DFT results

At the GGA-PBEsol level, KBrCl2 (P63/mmc) shows a computed bandgap energy of 2.42 eV. At the r²SCAN+rVV10 level, Sc3Ru2Ni (No. 65) shows a DOS within ~0.2 eV of EF of 0.438 states/eV per atom. At the r²SCAN level, MgBi2O6 (P42/mnm) shows a V/N of 12.7 A^3/atom. At the MACE-MPA-0 (machine-learned potential) level, La3FeBi (No. 160) ((0001) biaxial strain, ε = -2%) (remark: without LO-TO splitting) shows a highest-frequency Γ mode without LO–TO splitting of 126 cm^-1.